Calculations on K₄PaNb₃O₁₂ [Im3̄m] with r2SCAN meta-GGA yield a calculated E_gap of 2.55 eV.